According to r²SCAN+rVV10, TlScP2S7 (C2, no. 5) has an electrons per atom (filled shells, Tl 6s) of 2.0, a band centre from the valence band top (filled shells, Tl 6s) of -4.02 eV, an electrons per atom (filled shells, Tl 6p) of 0.7, an electrons per atom (filled shells, Sc 3d) of 1.6, an electrons per atom (filled shells, P 3p) of 2.8 and an electrons per atom (filled shells, S 3p) of 4.5.
At the DFT (r2SCAN) level, V13Mn2 (P-1, no. 2) shows an electrons per atom (filled shells, V 3d) of 4.0, a band centre from the Fermi level (filled shells, V 3d) of -1.50 eV, an electrons per atom (filled shells, Mn 3d) of 6.0 and a band centre from the Fermi level (filled shells, Mn 3d) of -1.80 eV.
According to DFT (r2SCAN), Ca3Zn8Ga3 (Immm, no. 71) has an electrons per atom (filled shells, Zn 3d) of 10, a band centre from the Fermi level (filled shells, Zn 3d) of -7.62 eV, an electrons per atom (filled shells, Ga 4s) of 1.5, a band centre from the Fermi level (filled shells, Ga 4s) of -6.32 eV, an electrons per atom (filled shells, Ga 4p) of 3.1 and a band centre from the Fermi level (filled shells, Ga 4p) of -3.07 eV.
According to DFT (r2SCAN), La8CoRhIr2 (P2/m) has an electrons per atom (filled shells, Rh 4d) of 8.3, a band centre from the Fermi level (filled shells, Rh 4d) of -2.81 eV, an electrons per atom (filled shells, Ir 5d) of 8.0 and a band centre from the Fermi level (filled shells, Ir 5d) of -2.99 eV.
According to DFT (r2SCAN), LaYRu2Sn2 (Cm, no. 8) has an electrons per atom (filled shells, La 5d) of 2.2, a band centre from the Fermi level (filled shells, La 5d) of -2.25 eV, an electrons per atom (filled shells, La 4f) of 0.3, a band centre from the Fermi level (filled shells, La 4f) of -1.36 eV, an electrons per atom (filled shells, Y 4d) of 1.9 and a band centre from the Fermi level (filled shells, Y 4d) of -2.14 eV.
According to DFT (r2SCAN), PdO2 (Pnnm, no. 58) has an electrons per atom (filled shells, Pd 4d) of 7.8, a band centre from the valence band top (filled shells, Pd 4d) of -4.11 eV, an electrons per atom (filled shells, O 2p) of 4.8 and a band centre from the valence band top (filled shells, O 2p) of -3.64 eV.
At the r²SCAN+rVV10 level, PbSn3Te4 (Cmmm, no. 65) shows an electrons per atom (filled shells, Te 5s) of 1.8, a band centre from the valence band top (filled shells, Te 5s) of -11.77 eV, an electrons per atom (filled shells, Te 5p) of 4.3 and a band centre from the valence band top (filled shells, Te 5p) of -3.21 eV.
According to r²SCAN+rVV10, Cs2PaI2Br4 (C2/m, no. 12) has an electrons per atom (filled shells, Cs 5p) of 6.0, a band centre from the valence band top (filled shells, Cs 5p) of -8.80 eV, an electrons per atom (filled shells, Pa 6d) of 2.3, an electrons per atom (filled shells, Pa 5f) of 1.8, a band centre from the valence band top (filled shells, Pa 5f) of -1.21 eV and an electrons per atom (filled shells, I 5p) of 5.4.
At the DFT (r2SCAN) level, LaScPd4 (Cmcm, no. 63) shows an electrons per atom (filled shells, Pd 4d) of 9.3 and a band centre from the Fermi level (filled shells, Pd 4d) of -3.33 eV.
According to r²SCAN+rVV10, BiSn2Te3 (Immm, no. 71) has an electrons per atom (filled shells, Sn 5p) of 2.0, an electrons per atom (filled shells, Te 5s) of 1.8, a band centre from the Fermi level (filled shells, Te 5s) of -11.88 eV, an electrons per atom (filled shells, Te 5p) of 4.3 and a band centre from the Fermi level (filled shells, Te 5p) of -3.46 eV.
According to DFT (r2SCAN), NiPt (P-1, no. 2) has an electrons per atom (filled shells, Ni 3d) of 8.7, a band centre from the Fermi level (filled shells, Ni 3d) of -2.18 eV, an electrons per atom (filled shells, Pt 5d) of 9.0 and a band centre from the Fermi level (filled shells, Pt 5d) of -3.76 eV.
According to DFT (r2SCAN), Rh5PtGa4 (P4/mmm, no. 123) has an electrons per atom (filled shells, Ga 4p) of 2.0 and a band centre from the Fermi level (filled shells, Ga 4p) of -4.72 eV.